Simulation summary

- otherwise clean Si(001)-2×1, strained by +1.5% in its plane, reaction BH2* → BH* + H* (decomposition of an adsorbed fragment; the group's H moves to a surface Si atom that is three or more bonds from its site, and its B atom bonds to a surface Si atom that is two bonds from its site) at the two atoms of one dimer (Si-BH2 and Si-H), 2.44 nm² cell: transition-state theory on r²SCAN+rVV10 (remark: this method missed its lab check on barriers; a bare dimer is flat rather than buckled in some state; a spin crossing wasn't calculated; on this stretched face a flat dimer may be lower; other bonds change too; the surface rearranged as it relaxed) log10(k/s⁻¹) at 400 °C 0.3, log10(k/s⁻¹) at 600 °C 3.4, log10(k/s⁻¹) at 800 °C 5.3, log10(k/s⁻¹) at 1000 °C 6.6
- 2×1-reconstructed Si$_{0.5}$Ge$_{0.5}$(100) surface, one H per dimer atom, etch step (*Ge)2(*SiH)GeH + HF(g) + H2O(g) → (*Ge)2(*SiH)GeF + H2(g) + H2O(g) (HF replacing H, with H2O as the proton's relay), simulation cell with a 1.22 nm² cross-section parallel to the surface: transition-state theory on r²SCAN+rVV10 (remark: this method missed its lab check on barriers; one random arrangement of the alloy) log10 of the rate constant (s⁻¹) from the adsorbed state at 25 °C -10.4, log10 of the rate constant (s⁻¹) from the adsorbed state at 250 °C -0.6, log10 of the rate constant (s⁻¹) from the adsorbed state at 600 °C 4.7